{"compound": "Cs2AuBr7", "space_group": "I4/mmm", "system": "(100) surface, 15.9 Å film", "method": "BLYP", "remark": "doubtful: it includes the strain energy of another functional's geometry", "surface energy [J/m²]": 0.1}
{"compound": "Nb₂Se", "space_group": "C2/m", "system": "(100) surface plane, 20.8 Å slab", "method": "MS0", "remark": "doubtful: it includes the strain energy of another functional's geometry", "surface energy [J/m²]": 1.0}
{"compound": "niobyl arsenate (NbAsO₅)", "space_group": "P4/n", "system": "(100) surface plane, 13.2 Å slab", "method": "DFT (PBEsol)", "surface energy [J/m²]": 1.0}
{"compound": "MgZn₃SeTe₃", "space_group": "Cm", "system": "(010) surface plane, 4.3 Å slab", "method": "r2SCAN meta-GGA", "surface energy [J/m²]": 0.3}
{"compound": "LuMn₂Ge₂", "space_group": "I4/mmm", "system": "(100) surface plane, 3.8 Å slab", "method": "PET-OMat-S (machine-learned potential)", "surface energy [J/m²]": 1.5}
{"compound": "BaVNiP₂", "space_group": "I4̄m2", "system": "(100) surface plane, 7.7 Å slab", "method": "DFT (PBEsol)", "surface energy [J/m²]": 1.3}
{"compound": "Rb2LiRhBr6", "space_group": "P-3m1", "system": "(10-10) surface, 6.3 Å film", "method": "HSE06 hybrid DFT", "surface energy [J/m²]": 0.1}
{"compound": "CuSn₂", "space_group": "Fm3̄m", "system": "(110) surface plane, 11.3 Å slab", "method": "BEEF-vdW", "remark": "doubtful: it includes the strain energy of another functional's geometry", "surface energy [J/m²]": 0.4}
{"compound": "Mg₂V₃O₈", "space_group": "C2/m", "system": "(100) surface plane, 4.9 Å slab", "method": "PET-OMat-S (machine-learned potential)", "surface energy [J/m²]": 0.8}
{"compound": "PdSn", "space_group": "P6₃/mmc", "system": "(101̄0) surface plane, 7.1 Å slab", "method": "HSE06 hybrid DFT", "remark": "doubtful: it includes the strain energy of another functional's geometry", "surface energy [J/m²]": 0.9}
{"compound": "Mg3TaPd4", "space_group": "P4/mmm", "system": "(110) surface, 8.3 Å film", "method": "HSE12s", "remark": "doubtful: it includes the strain energy of another functional's geometry", "surface energy [J/m²]": 1.4}
{"compound": "Pt3Au", "space_group": "Pmmm", "system": "(110) surface, 4.6 Å film", "method": "AM05", "remark": "doubtful: it includes the strain energy of another functional's geometry", "surface energy [J/m²]": 1.9}
{"compound": "AgCu₂Sn₄", "space_group": "R3̄m", "system": "(101̄1) surface plane, 3.7 Å slab", "method": "PET-MAD-S 1.6 (machine-learned potential)", "surface energy [J/m²]": 0.5}
{"compound": "Nb₅Se₄", "space_group": "I4/m", "system": "(001) surface plane, 6.8 Å slab", "method": "DFT-LDA", "remark": "doubtful: it includes the strain energy of another functional's geometry", "surface energy [J/m²]": 1.6}
{"compound": "Zn₄SSe₂Te", "space_group": "R3m", "system": "(112̄0) surface plane, 8.0 Å slab", "method": "HSE06 hybrid DFT", "surface energy [J/m²]": 0.3}
{"compound": "zircon-type praseodymium chromate(V)", "system": "(100) surface plane, 3.6 Å slab", "method": "PET-OMat-S (machine-learned potential)", "surface energy [J/m²]": 0.5}
{"compound": "UCu₂Ge₂", "space_group": "I4/mmm", "system": "(100) surface plane, 4.0 Å slab", "method": "r2SCAN meta-GGA", "surface energy [J/m²]": 1.5}
{"compound": "Sr2MgZnBi4", "space_group": "I-4m2", "system": "(100) surface, 11.4 Å film", "method": "DFT-LDA", "surface energy [J/m²]": 0.8}
{"compound": "Fe₄Pt₂Pd₃", "space_group": "C2/m", "system": "(100) surface plane, 4.0 Å slab", "method": "HSE06 hybrid DFT", "remark": "doubtful: it includes the strain energy of another functional's geometry", "surface energy [J/m²]": 1.8}
{"compound": "Hf₂VZn", "space_group": "P4/mmm", "system": "(110) surface plane, 20.8 Å slab", "method": "DFT (PBEsol)", "remark": "doubtful", "surface energy [J/m²]": 2.0}
{"compound": "cobalt distannide (CoSn₂)", "space_group": "I4/mcm", "system": "(100) surface plane, 6.3 Å slab", "method": "r2SCAN meta-GGA", "surface energy [J/m²]": 0.7}
{"compound": "Ge₅S₂Se₂Te", "space_group": "R3m", "system": "(112̄0) surface plane, 5.9 Å slab", "method": "r2SCAN+SOC", "remark": "doubtful: it includes the strain energy of another functional's geometry", "surface energy [J/m²]": 0.3}
{"compound": "cubic lithium sulphide", "system": "(110) surface plane, 16.0 Å slab", "method": "r2SCAN meta-GGA", "remark": "doubtful: it includes the strain energy of another functional's geometry", "surface energy [J/m²]": 0.6}
{"compound": "Cr₂Rh₃Zn", "space_group": "P4/mmm", "system": "(110) surface plane, 8.5 Å slab", "method": "r2SCAN meta-GGA", "remark": "doubtful", "surface energy [J/m²]": 1.9}
{"compound": "Y4IrAg3", "space_group": "P4/mmm", "system": "(110) surface, 9.9 Å film", "method": "PET-OMat-S (machine-learned potential)", "surface energy [J/m²]": 0.8}
{"compound": "VIr2", "space_group": "I41/amd", "system": "(001) surface, 17.3 Å film", "method": "DFT (PBEsol)", "surface energy [J/m²]": 3.6}
{"compound": "Ir₂AuSi₂", "space_group": "I4/mmm", "system": "(101) surface plane, 3.5 Å slab", "method": "r2SCAN+SOC", "remark": "doubtful: it includes the strain energy of another functional's geometry", "surface energy [J/m²]": 1.8}
{"compound": "Cu₅Ge", "space_group": "C2/m", "system": "(100) surface plane, 15.3 Å slab", "method": "DFT (PBEsol)", "surface energy [J/m²]": 1.6}
{"compound": "TaWSi₄", "space_group": "P4/mmm", "system": "(110) surface plane, 9.1 Å slab", "method": "r2SCAN meta-GGA", "surface energy [J/m²]": 2.4}
{"compound": "Cs₂NiBr₅", "space_group": "I4mm", "system": "(100) surface plane, 11.3 Å slab", "method": "DFT (PBEsol)", "surface energy [J/m²]": 0.1}
{"compound": "Rb₂AgCoCl₆", "space_group": "P3̄m1", "system": "(101̄0) surface plane, 11.8 Å slab", "method": "PET-OMat-S (machine-learned potential)", "surface energy [J/m²]": 0.1}
{"compound": "LaRhNiP2", "space_group": "P4/nmm", "system": "(100) surface, 10.2 Å film", "method": "DFT (PBEsol)", "surface energy [J/m²]": 1.3}